[DFT (r2SCAN)] alpha-calcium fluoride, complex formed by O replacing F and O replacing F, charge 0, D2h symmetry: O–O bond length at the defect = 1.531 angstrom, total magnetic moment (spin contribution) = 0 Bohr magnetons
[r²SCAN+rVV10] pristine Pt(111), O atom (in O2; bonded to O, and to 2 Pt of the surface) of reacted O3 (split into O2 (on Pt) and O (on Pt)), coverage = 0.94/nm2 (remark: other products may be lower): interatomic distance between bonded O atoms = 1.39 angstrom, shortest O–Pt_surf bond distance = 2.12 angstrom, O-Pt bond length to surface (max) = 2.14 angstrom, height h above the top non-H atom of the adsorbate-free slab = 1.6 angstrom